Simulation summary

According to HISS, a Si dangling bond (backed by three N) with added O near the interface of SiO2 on Si3N4 (2.0 Å into the a-Si3N4 from interface 1) (remark: one site in one model; a lower structure may be missing; the defect moves or rebonds away from this site; the same calculation in HSE06 missed its lab check) has a 0/-1 CTL referenced to the VBM of amorphous Si3N4 of 1.58 eV.